First-principles data

Q: What does r2SCAN molecular dynamics give for the recoil ejection of TiH from the surface of initially bare TiN(100), then modified (added H: 8.4 per nm²) (kick along the outward normal to the group TiH as a whole, which has 4 Ti-N and 1 Ti-H bonds to the surface and whose Ti lies 2.78 Å below the highest atom, 0.71 nm² cell at 0 K, one trajectory after a recoil of 8.8 eV)?
A: The maximum restoring force on TiH is 3.73 eV/Å, the TiH height relative to its initial position at maximum force is 1.46 angstrom, the emission angle θ with respect to the surface normal as the TiH comes clear is 45 deg, the lateral kinetic energy of TiH as it clears the surface is 0.29 eV, the internal kinetic energy E$_{kin}$,int of TiH on clearing the surface is 0.01 eV and the kinetic energy of the substrate when the TiH group clears the surface is 0.59 eV.